Formula  Space group  Case  Theory  Remark  Spin-up residual resistivity (spin parallel to the initial moments) [μΩ-cm]  ρ_0↓ (↓ = spin antiparallel to the starting moments) [μΩ-cm]
CoSi2  Fm-3m  randomly placed Si vacancies, 12.1 per 100 lattice sites, or 18% of the Si sites, begun with parallel moments, atoms at rest, averaged over directions  LDA + Kubo-Greenwood on PBEsol geometries  the true value may be far higher, owing to localization; the lattice partly rebuilt itself on relaxing; a cell changed shape, which a film might not allow; not fully relaxed  520  520
Ni3Al  Pm-3m  randomly placed Al vacancies, 12.0 per 100 lattice sites, or 48% of the Al sites, begun with parallel moments, atoms at rest, averaged over directions  r2SCAN + Kubo-Greenwood on PBEsol geometries  any ferromagnetism of this host is weak, and may not be real; the lattice partly rebuilt itself on relaxing; a cell changed shape, which a film might not allow; this functional tends to overestimate metals' moments  63  170